DFT results

When Ca-substituted m-phase Hf₀.₅Zr₀.₅O₂ (P21/c) with a Ca cation fraction of 3.12% and a compensating O-vacancy fraction of 1.56% (lattice-matched to the polar phase's (001) plane under -2% biaxial strain, own minimum-energy orientation, cation disorder from a single Zr₁₆Hf₁₅CaO₆₃ SQS) is calculated with HSE06 on r²SCAN+rVV10 geometries (remark: not checked against measurements), the highest occupied level relative to that of the polar Pca2_1 film, aligned at the anions is -0.08 eV and the E_CBM − E_CBM(polar Pca21 film), aligned at the anions is 0.07 eV.
We ran HSE06 on r²SCAN+rVV10 geometries on Pca2₁ Hf₀.₅Zr₀.₅O₂ (lattice-matched to the polar phase's (001) plane under +2% biaxial strain, own minimum-energy orientation, cation disorder from a single Hf₁₆Zr₁₆O₆₄ SQS) (remark: not checked against measurements) and found that its highest occupied level relative to that of the polar Pca2_1 film, aligned at the anions is -0.02 eV and its E_CBM − E_CBM(polar Pca21 film), aligned at the anions is -0.08 eV.
When tetragonal-phase ZrO₂ with space group P42/nmc (coherent with the (001) plane of the polar phase at -1% biaxial strain, in its own most stable orientation) is calculated with HSE06 on r²SCAN+rVV10 geometries (remark: not checked against measurements), the highest occupied level relative to that of the polar Pca2_1 film, aligned at the anions is -0.18 eV and the E_CBM − E_CBM(polar Pca21 film), aligned at the anions is 0.04 eV.
We ran HSE06 on r²SCAN+rVV10 geometries on tetragonal (P42/nmc) HfO2 with Ce on 6.25% of the cation sites (clamped to the polar phase's (111) plane at +1% biaxial strain, in its own lowest orientation, one quasi-random Hf30Ce2O64 cell) (remark: not checked against measurements; the tetragonal cell is distorted, and is tetragonal only on average) and found that its highest occupied level relative to that of the polar Pca2_1 film, aligned at the anions is -0.05 eV and its E_CBM − E_CBM(polar Pca21 film), aligned at the anions is 0.02 eV.
We ran HSE06 on r²SCAN+rVV10 geometries on Pca2₁ HfO₂ (coherent with the (101) plane of the polar phase at +1% biaxial strain, in its own most stable orientation) (remark: not checked against measurements) and found that its highest occupied level relative to that of the polar Pca2_1 film, aligned at the anions is -0.01 eV and its E_CBM − E_CBM(polar Pca21 film), aligned at the anions is 0.00 eV.
We ran HSE06 on r²SCAN+rVV10 geometries on monoclinic (P21/c) HfO2 with Ti on 6.25% of the cation sites (clamped to the polar phase's (111) plane at -1% biaxial strain, in its own lowest orientation, one quasi-random Hf30Ti2O64 cell) (remark: not checked against measurements; the monoclinic phase is strongly distorted) and found that its highest occupied level relative to that of the polar Pca2_1 film, aligned at the anions is -0.13 eV and its E_CBM − E_CBM(polar Pca21 film), aligned at the anions is 0.12 eV.
When t-phase ZrO₂ (P42/nmc) with 3.12% Ca (cation-site basis) and 1.56% compensating O vacancies (O-site basis) (lattice-matched to the polar phase's (001) plane under 0% biaxial strain, own minimum-energy orientation, cation disorder from a single Zr₃₁CaO₆₃ SQS) is calculated with HSE06 on r²SCAN+rVV10 geometries (remark: not checked against measurements), the highest occupied level relative to that of the polar Pca2_1 film, aligned at the anions is -0.10 eV and the E_CBM − E_CBM(polar Pca21 film), aligned at the anions is 0.36 eV.
We ran HSE06 on r²SCAN+rVV10 geometries on monoclinic (P21/c) ZrO2 with Mg on 3.12% of the cation sites and compensating vacancies on 1.56% of the O sites (clamped to the polar phase's (111) plane at -1% biaxial strain, in its own lowest orientation, one quasi-random Zr31MgO63 cell) (remark: not checked against measurements; the monoclinic phase is strongly distorted) and found that its highest occupied level relative to that of the polar Pca2_1 film, aligned at the anions is -0.13 eV and its E_CBM − E_CBM(polar Pca21 film), aligned at the anions is 0.14 eV.
When monoclinic (P21/c) HfO2 with Ca on 3.12% of the cation sites and compensating vacancies on 1.56% of the O sites (clamped to the polar phase's (001) plane at +2% biaxial strain, in its own lowest orientation, one quasi-random Hf31CaO63 cell) is calculated with HSE06 on r²SCAN+rVV10 geometries (remark: not checked against measurements), the highest occupied level relative to that of the polar Pca2_1 film, aligned at the anions is 0.07 eV and the E_CBM − E_CBM(polar Pca21 film), aligned at the anions is 0.32 eV.
We ran HSE06 on r²SCAN+rVV10 geometries on HfO₂ (polar orthorhombic Pca2₁) doped with Ba on 3.12% of the cation sublattice and charge-balanced by vacancies on 1.56% of O sites (lattice-matched to the polar phase's (111) plane under +1% biaxial strain, own minimum-energy orientation, cation disorder from a single Hf₃₁BaO₆₃ SQS) (remark: not checked against measurements) and found that its highest occupied level relative to that of the polar Pca2_1 film, aligned at the anions is 0.00 eV and its E_CBM − E_CBM(polar Pca21 film), aligned at the anions is 0.00 eV.
When HfO₂ (polar orthorhombic Pca2₁) doped with Al on 6.25% of the cation sublattice and charge-balanced by vacancies on 1.56% of O sites (lattice-matched to the polar phase's (001) plane under +2% biaxial strain, own minimum-energy orientation, cation disorder from a single Hf₃₀Al₂O₆₃ SQS) is calculated with HSE06 on r²SCAN+rVV10 geometries (remark: not checked against measurements), the highest occupied level relative to that of the polar Pca2_1 film, aligned at the anions is -0.02 eV and the E_CBM − E_CBM(polar Pca21 film), aligned at the anions is 0.02 eV.
When Ce-doped t-Hf₀.₅Zr₀.₅O₂ (P42/nmc, 6.25% Ce on cation sites) (lattice-matched to the polar phase's (001) plane under -2% biaxial strain, own minimum-energy orientation, cation disorder from a single Hf₁₅Zr₁₅Ce₂O₆₄ SQS) is calculated with HSE06 on r²SCAN+rVV10 geometries (remark: not checked against measurements), the highest occupied level relative to that of the polar Pca2_1 film, aligned at the anions is -0.17 eV and the E_CBM − E_CBM(polar Pca21 film), aligned at the anions is 0.03 eV.